{"formula": "bare Mo(110)", "case": "W atom (bonded to O and 4 Cl, and to 4 Mo of the surface) of intact adsorbed WOCl4, coverage 0.89 per nm²", "xc": "PBEsol ΔSCF on r²SCAN+rVV10 geometries", "remark": "not checked against measurements; partly dissociated, with a bond stretched by over 18%; at best metastable, as a reacted form is lower; less sure for a transition metal in a compound", "vacuum-referenced W 4f7/2 BE shift (WF of the adsorbate-free surface added) from W coordinated to O and 4 Cl in WOCl4 vapor [eV]": -5.88}
{"formula": "CH2CCH adspecies on the Al termination of NiAl(100)", "xc": "rev-vdW-DF2", "net atoms-in-molecules (AIM) charge of the adsorbate [e]": -2.30, "change in work function due to adsorption of one adsorbate per 1.0 nm² [eV]": -0.12, "highest harmonic wavenumber of the adsorbate [1/cm]": 3050}
{"formula": "SiH4 on Si-terminated Mo3Si(110) with a preadsorbed PF3 density of 3.7 × 10¹⁴ cm⁻²", "case": "supercell area of 1.35 nm²", "xc": "r²SCAN+rVV10//rev-vdW-DF2", "remark": "the same calculation in rev-vdW-DF2 missed its lab check on clean surfaces; the layer rearranges into a higher form than its reference, and a lower one may exist", "chemisorption or physisorption energy (negative if bound) [eV]": -1.17, "adsorption energy relative to that on the clean surface (positive = destabilized) [eV]": 0.35}
{"formula": "V_O + F near the Al2O3/GaN(0001) interface", "case": "GaN(0001)/a-Al2O3, Ga face, interface 1, distance 1.1 Å into a-Al2O3", "xc": "r²SCAN", "remark": "one site in one model; shallow levels aren't counted; includes a wider rearrangement of the stack", "charge state stable throughout the band gap of GaN [e]": 1}
{"formula": "β-Si3N4(0001) with 6.0 NH2 and 6.0 NH per nm²", "case": "band of the wag of NH2 bonded to Hf and Si (one mode per cell) at the reacting site before the step N-Hf(NH2)(NEtMe)2* + NH3 → N-Hf(NH2)2(NEtMe)* + HNEtMe (earlier: Hf(NEtMe)4 binds at N-H and loses NEtMe as HNEtMe, then NH3 replaces the grafted group's NEtMe with NH2, releasing HNEtMe), 1.5 nm² cell", "xc": "GGA-PBEsol", "remark": "not checked against measurements; rough, from few k-points", "absolute IR intensity A per cell (E ∥ surface, both directions summed) [km/mol]": 260}
{"formula": "substitutional Nb on the Pt site in freestanding 1T-PtS2 monolayer", "xc": "HSE", "remark": "a hybrid suits the metal reservoir poorly; a lower bound, as the guest's own compounds aren't counted; not checked against measurements", "E_f (q = 0, Pt-rich, μ_Nb = μ(bcc Nb)) [eV]": -1.06, "E_f (q = 0, S-rich, μ_Nb = μ(bcc Nb)) [eV]": -2.50}
{"formula": "amorphous oxide of In and Ga in the atomic ratio 1:5", "case": "Ga atom (bonded to 5 O; to 4 O without the defect; 3.67 Å from the defect) at an O vacancy holding one H (charge +1; as H on metal; the missing O was bonded to 1 In and 2 Ga; nearest metals Ga at 1.8 Å, In at 2.3 Å, Ga at 3.0 Å, Ga at 3.6 Å and Ga at 3.7 Å)", "xc": "HSE06 on r²SCAN geometries", "remark": "such values missed their lab check; a learned potential made the glass; includes a lasting rearrangement of the glass", "quadrupole interaction constant C_Q of the ⁷¹Ga nucleus [MHz]": -14.0}
{"formula": "reaction Ru(Me-amd)2(CO)2* → Ru(Me-amd)2(CO)* + CO* on Ru(10-15) precovered with 5.9 NH per nm²", "case": "1.69 nm² cell, Me-amd: N,N'-dimethylacetamidinate", "xc": "harmonic transition-state theory on r²SCAN+rVV10//rev-vdW-DF2", "remark": "the same calculation in rev-vdW-DF2 missed its lab check on clean surfaces' barriers; the layer rearranges into a higher form than its reference, and a lower one may exist; the search may have missed a lower arrangement of the layer; may be too fast, as any rise to the separated fragments isn't counted", "log10 of the rate constant of the forward reaction in s⁻¹ at 200 °C": 8.8, "log10 of the rate constant of the forward reaction in s⁻¹ at 300 °C": 9.5, "log10 of the rate constant of the forward reaction in s⁻¹ at 400 °C": 10.0}
{"formula": "Ga2O3 in the amorphous state", "case": "O atom (bonded to 3 Ga; 2.59 Å from the defect) at interstitial H (charge -1; as a hydroxyl; nearest metals Ga at 2.4 Å, Ga at 2.6 Å, Ga at 2.8 Å, Ga at 2.8 Å and Ga at 2.9 Å)", "xc": "HSE06 on r²SCAN geometries", "remark": "such values missed their lab check; a learned potential made the glass; metals trap two of the electrons", "electric quadrupole coupling constant C_Q of the O-17 nucleus [MHz]": 5.76}
{"formula": "ZnF2(110) surface", "case": "reaction Zn* + 2 F* + DME(g) → Zn vacancy + ZnF2(DME)(g) (DME = 1,2-dimethoxyethane) at a top Zn atom (originally bonded to 5 F), 1.65 nm² supercell", "xc": "rev-vdW-DF2//r²SCAN+rVV10", "remark": "not checked against measurements", "energy of the overall reaction per atom removed [eV]": 2.15}
{"formula": "clean Cu(111)", "case": "N atom (bonded to H, C and Si) of intact adsorbed SiH2(NHtBu)2, 0.67 nm⁻² coverage", "xc": "RPBE ΔSCF on r²SCAN+rVV10 geometries", "remark": "not checked against measurements", "core-level N 1s binding-energy shift (relative to N bonded to H, C and Si in gaseous SiH2(NHtBu)2, after adding the adsorbate-free surface's work function) [eV]": -0.59}
{"formula": "TS for the gas-phase reaction WOF4 + CH3CH(CH3)OH → WO(CH3CH(CH3)O)F3 + HF, a protolysis", "case": "on the S = 0 spin surface", "xc": "ωB97X-D3(BJ)", "imaginary frequency magnitude [1/cm]": 717, "net charge of the first reactant fragment from Hirshfeld population analysis [e]": -0.17}
{"formula": "Si(100)-(2×1), with one NH2 and one H on each dimer, and every NH2 on the same side of the row", "case": "Al atom (bonded to O and 2 C, and to N of the surface) of intact adsorbed AlMe2(OiPr), coverage 0.85 per nm²", "xc": "r²SCAN ΔSCF on r²SCAN+rVV10 geometries", "remark": "not checked against measurements", "Al 2p3/2 core-level binding energy shift ΔE_B referenced to Al bonded to O and 2 C in the free Al(CH3)2(OiPr) molecule [eV]": -2.66, "initial-state part of the Al 2p3/2 shift (relative to Al bonded to O and 2 C in gaseous AlMe2(OiPr)) [eV]": -1.23, "final-state effect on the Al 2p3/2 binding-energy shift with respect to Al bonded to O and 2 C in gaseous dimethylaluminum isopropoxide [eV]": -1.43}
{"formula": "B diffusion along the Ir(111)/N-terminated TiN(111) coincidence interface", "case": "16:13 lattice match, 13.9° rotation, strains of 0.8% and 0.8% in TiN", "xc": "GGA-PBEsol", "remark": "the same calculation in r2SCAN missed its lab check; an idealized interface", "energy difference between substitutional B and the most stable state of B there [eV]": 0.00, "energy of B in the interstitial position above its ground-state configuration there [eV]": 0.13}
{"formula": "Ti3SiC2", "sg": "#194", "case": "Bi diffusing by the vacancy mechanism, substituting for Si, as a complex with a vacant Si site", "xc": "PBEsol on r²SCAN geometries", "remark": "the same calculation in r2SCAN missed its lab check; diffusion in real samples may be far faster", "activation energy for diffusion including the vacancy formation energy relative to bulk silicon [eV]": 3.19}
{"formula": "2H-MoTe2 (space group P63/mmc) with Ru replacing 4.17% of the Mo atoms (5.4×10²⁰ cm⁻³)", "case": "bulk layered, fixed cell of the undoped crystal (r2SCAN+rVV10), periodic neutral dopants, C2v site, SOC excluded", "xc": "LAK on r²SCAN+rVV10 geometries", "remark": "not checked against measurements; another form is close in energy, and other methods may prefer it", "computed second-lowest gap impurity band, mean position relative to the valence band maximum [eV]": 0.96, "computed minimum energy of the second-lowest defect band within the gap, measured from the valence-band edge [eV]": 0.87, "computed upper edge of the second-lowest in-gap impurity band relative to the VBM [eV]": 1.01, "electron occupancy of the next-to-lowest impurity band in the gap [%]": 0.0, "Ru weight of the second-lowest in-gap impurity band [%]": 21, "Ru-neighbor share of the second-lowest in-gap impurity band [%]": 12}
{"formula": "rutile SnO2", "sg": "P42/mnm", "case": "Sb on Sn's site next to a vacancy of Sn, in its lowest form at each charge", "xc": "DD-r²SCAN", "remark": "not checked against measurements", "lowest principal value of the defect elastic dipole, q = -3, Fermi energy at the valence-band maximum (expansion positive) [eV]": 5.2, "second-largest principal value of the elastic dipole tensor P_ij at q = -3 with the Fermi level at the valence band edge (positive sign for expansion) [eV]": 7.9, "P_max(q = -3, E_F = E_VBM), largest eigenvalue of the elastic dipole tensor (positive = expansion) [eV]": 9.3}
{"formula": "ZnInGaO4", "sg": "#160", "case": "B in an interstitial position, ordered cell, q = +3, no phonon-electron scattering, n_def = 1e20 cm⁻³, isotropic average", "xc": "PBEsol (partly with r²SCAN force constants) + T-matrix and Boltzmann transport", "remark": "the same calculation in r2SCAN missed its lab check on dopants that give free carriers; the defect's scattering is probably a little low; the real, disordered material conducts heat much less well", "lattice contribution to the thermal conductivity at 200 K [W/m·K]": 18.4, "lattice contribution to the thermal conductivity at 400 K [W/m·K]": 10.0, "lattice contribution to the thermal conductivity at 600 K [W/m·K]": 7.14}
{"formula": "the reaction HCN* → CN* + H* on Al-terminated Ni2Al3(10-11)", "xc": "harmonic transition-state theory on optB88-vdW//rev-vdW-DF2", "remark": "the same calculation in rev-vdW-DF2 missed its lab check on barriers", "log10 of the rate constant of the forward reaction in s⁻¹ at 200 °C": -0.2, "log10 of the rate constant of the forward reaction in s⁻¹ at 300 °C": 2.2, "log10 of the rate constant of the forward reaction in s⁻¹ at 400 °C": 3.9, "lg(k_rev/s⁻¹) at 300 °C, site-normalised, unit coverages": 4.8, "log10 of the fraction of gas-phase collisions with the surface that lead to reaction at 300 °C": 0.0}
{"formula": "one F atom on free-standing pristine graphene", "xc": "r²SCAN+rVV10", "remark": "r2SCAN+rVV10 missed the one such barrier measured; bonds of the sheet break open; the atom probably desorbs more easily than it passes", "through-sheet diffusion barrier measured from the landing position [eV]": 9.28}
{"formula": "amorphous oxide of In and Ga in the atomic ratio 1:2", "case": "In atom (bonded to 6 O; to 5 O without the defect; 3.70 Å from the defect) at an O vacancy holding one H (charge -1; as H on metal; the missing O was bonded to 3 Ga; nearest metals Ga at 1.6 Å, Ga at 2.1 Å, Ga at 2.9 Å, In at 3.1 Å and In at 3.4 Å)", "xc": "LAK on r²SCAN geometries", "remark": "such values missed their lab check, which had only other elements; a learned potential made the glass; metals trap two of the electrons, and in HSE06 such forms are almost never as stable as charge +1; includes a lasting rearrangement of the glass", "C_Q (e²qQ/h) of ¹¹⁵In [MHz]": -250}
{"formula": "diffusion of the pair of substitutional Cu and a vacancy on Ti sites along the Σ13 (510)[001] symmetric tilt grain boundary in rock-salt TiN", "xc": "r²SCAN", "remark": "not checked against measurements", "E_m along [001] [eV]": 2.78, "E_m along [1-50] [eV]": 3.68, "lowest-direction migration energy relative to bulk [eV]": -0.13, "migration barrier in the easiest direction minus the bulk's, plus the segregation energy [eV]": -1.55}
{"formula": "rhombohedral LaAlO3", "case": "Ni atom occupying an Al lattice site, lowest-energy structure taken separately for each charge", "xc": "HSE", "remark": "rough, as the host's stress is far from linear; the supercell may bias an open shell's anisotropy; not checked against measurements", "change in defect formation energy at -1.5% volumetric strain under hydrostatic deformation, charge state -1, Fermi level at the VBM [meV]": 141, "change in defect formation energy at +1.5% volumetric strain under hydrostatic deformation, charge state -1, Fermi level at the VBM [meV]": -138, "strain-induced shift in formation energy under +2% in-plane biaxial strain on (001), q = -1, E_F = E_VBM [meV]": -422, "formation enthalpy change of the defect in charge state -1 with uniaxial loading along [100] to -1% strain, preferred orientation, Fermi energy at the valence-band edge [meV]": -53, "formation enthalpy change of the defect in charge state -1 with uniaxial loading along [100] to +1% strain, preferred orientation, Fermi energy at the valence-band edge [meV]": -75}
{"formula": "layered hexagonal (held flat) AlN with Mg on 12.5% of the cation sites and Zr on 12.5% of the cation sites, with the dopants confined to every second basal plane", "case": "variable-cell relaxation to zero stress, Al36Mg6Zr6N48 supercell", "xc": "r²SCAN+rVV10", "effective coordination of Al atoms": 4.5, "mean interatomic distance from Al to its bonded neighbors [angstrom]": 1.971, "effective coordination of Mg atoms": 4.7, "mean interatomic distance from Mg to its bonded neighbors [angstrom]": 2.050, "effective coordination of Zr atoms": 4.9, "mean interatomic distance from Zr to its bonded neighbors [angstrom]": 2.077}